We ran PET-OMat-S (machine-learned potential) on the WMoN₂ (112̄0) surface (P3m1) (8.7 Å thick layer) and found that its surface energy σ is 1.24 J/m^2.
When the (110) face of orthorhombic tridymite (silica) (C222₁) (4.4 Å thick layer) is calculated with SevenNet-l3i5 (machine-learned potential), the surface energy σ is 0.55 J/m^2. Experimentally, SiO2 (amorphous) has a mean surface energy of 0.27 J/m² (surface enthalpy).
We ran vdW-DF on the HfTiNbN₃ (010) surface (Imm2) (8.7 Å thick layer) (remark: doubtful: it includes the strain energy of another functional's geometry) and found that its surface energy σ is 1.31 J/m^2.
When the TaAsP (110) surface (C2/m) (12.3 Å thick layer) is calculated with PBEsol (remark: doubtful: it includes the strain energy of another functional's geometry), the surface energy σ is 1.65 J/m^2.
When the (11-20) surface of SnSi4C3Ge2 (P3m1) (6.9 Å film) is calculated with PET-OMAD-S (machine-learned potential), the surface energy σ is 0.82 J/m^2.
We ran PBE on the YIn₂N₃ (001) surface (Immm) (19.9 Å thick layer) and found that its surface energy σ is 1.90 J/m^2.
When the CsCl-type MgSc (110) surface (12.6 Å thick layer) is calculated with WC (remark: doubtful: it includes the strain energy of another functional's geometry), the surface energy σ is 1.15 J/m^2.
When the TiAg (110) surface (P4/nmm) (4.0 Å thick layer) is calculated with LDA, the surface energy σ is 1.88 J/m^2.
When the L11 CuNi (112̄0) surface (R3̄m) (5.0 Å thick layer) is calculated with r2SCAN (remark: doubtful: it includes the strain energy of another functional's geometry), the surface energy σ is 2.31 J/m^2.
We ran PBE on the PtNiGe (100) surface (Pmmn) (7.0 Å thick layer) (remark: doubtful: it includes the strain energy of another functional's geometry) and found that its surface energy σ is 1.12 J/m^2.
We ran PBEsol on the (110) surface of Co (Fm-3m) (6.2 Å film) (remark: doubtful: it includes the strain energy of another functional's geometry) and found that its surface energy σ is 2.88 J/m^2. In experiments on Co (Fm-3m), the mean surface energy is 2.282 J/m² (high temperature, near melting point).
We ran PET-MAD-S 1.6 (machine-learned potential) on the LiAg₃Br₄ (010) surface (C2/m) (10.2 Å thick layer) and found that its surface energy σ is 0.33 J/m^2.
We ran PET-OMat-S (machine-learned potential) on the RuPt₄ (001) surface (Immm) (13.8 Å thick layer) and found that its surface energy σ is 1.84 J/m^2.
We ran PW91 on the (100) face of zirconia (ZrO₂) (P4₂/nmc) (9.1 Å thick layer) (remark: doubtful: it includes the strain energy of another functional's geometry) and found that its surface energy σ is 1.37 J/m^2. Measurements on ZrO2 (tetragonal, P42/nmc) find a mean surface energy of 0.9 J/m² (powder, nanostructure, surface enthalpy, nanocrystalline, area from XRD crystallite size, oxide melt solution calorimetry).
We ran r2SCAN on the (001) surface of CdO (Fm-3m) (11.8 Å film) and found that its surface energy σ is 0.77 J/m^2. As measured, CdO (Fm-3m) has a mean surface energy of 0.5 J/m² (rough surface enthalpy from heat of dissolution of powder, heat of solution calorimetry).
We ran PET-OMat-S (machine-learned potential) on the WC-type molybdenum monocarbide (112̄0) surface (7.2 Å thick layer) and found that its surface energy σ is 3.46 J/m^2.